Computed values

compound  system  method  remark  ¹⁷O NMR quadrupolar coupling parameter C_Q [MHz]
amorphous indium zinc oxide with an atomic In:Zn ratio of 1:2  O atom (bonded to 1 In and 3 Zn; 3.23 Å from the defect) at interstitial H (charge -1; as H on metal; nearest metals Zn at 1.6 Å, In at 2.2 Å, Zn at 2.4 Å, In at 3.1 Å and Zn at 3.1 Å)  HSE06 on r2SCAN geometries  such values missed their lab check; a learned potential made the glass; usually not the lowest form at this charge  -0.78